Computed values

* V_N carrying 2 extra F atoms near the SiO$_2$/GaN(1-100) heterointerface, 0.5 angstroms inside the GaN from interface 1: r²SCAN (remark: one site in one model; shallow levels aren't counted; its depth differs with its charge) equilibrium charge state with E$_F$ = E$_{VBM}$ of GaN 1 e, q (E$_F$ at GaN CBM) -1 e
* F_N near the interface of the Si$_3$N$_4$-capped polar faces of GaN, 6.1 Å inside GaN from interface 1, Si$_3$N$_4$/GaN on the (0001) Ga face: r²SCAN (remark: one site in one model; shallow levels aren't counted) equilibrium charge state with E$_F$ = E$_{VBM}$ of GaN 2 e, q (E$_F$ at GaN CBM) 0.00 e
* interstitial O near the interface of Al2SiO5 on GaN(0001), 0.4 Å into the amorphous Al2SiO5 from interface 2, the N face, (000-1), of GaN against Al2SiO5, bonded to 1 H + 1 N at charge 0, bonded to 2 Al at charge -2: HSE06 (remark: one site in one model; shallow levels aren't counted; includes a wider rearrangement of the stack; the defect moves or rebonds away from this site) equilibrium charge state with E$_F$ = E$_{VBM}$ of GaN 0.00 e, q (E$_F$ at GaN CBM) -2 e
* interface-adjacent O interstitial in the HfO$_2$/GaN(0001) heterostructure, 3.3 Å into the GaN from interface 1, the Ga face, (0001), of GaN against HfO2, bonded to 4 Ga at charge +2, bonded to 2 Ga + 1 N at charge 0: TASK (remark: one site in one model; shallow levels aren't counted; includes a wider rearrangement of the stack; the defect moves or rebonds away from this site) equilibrium charge state with E$_F$ = E$_{VBM}$ of GaN 2 e, q (E$_F$ at GaN CBM) 0.00 e
* near-interface V_Al in a pseudomorphic Al$_{0.25}$Ga$_{0.75}$N/GaN(0001) heterostructure, 3.5-Å depth in Al$_{0.25}$Ga$_{0.75}$N relative to interface 2, where Al$_{0.25}$Ga$_{0.75}$N meets the (000-1) N-face of GaN, 4 bonds to N: TASK (remark: one site in one model; shallow levels aren't counted; the defect moves or rebonds away from this site) equilibrium charge state with E$_F$ = E$_{VBM}$ of GaN 3 e, q (E$_F$ at GaN CBM) -3 e